rev-vdW-DF2 gives HI on Br-precovered Mo(110) (6.2 Br/nm²) (1.12 nm² cell) a shortest I-Mo distance (adsorbate I, surface Mo) of 2.80 angstrom and an I-H bond length of the adsorbed species of 1.72 angstrom.